Simulation summary

Task: estimate the r2SCAN result for intermetallic YRhZn (space group Pnma).
Answer: crystal density 7.62 g/cc, energy relative to competing phases -22 meV/atom, cohesive energy per atom 4.43 eV atom⁻¹ and N(EF) 0.48 per eV per atom